formula; space group; system; functional; lowest ω_opt(Γ) (< 0 if imaginary) [cm⁻¹]
Cd₆HfO₈; #225; with the lattice vectors of Ca₆HfO₈; HISS; 43.34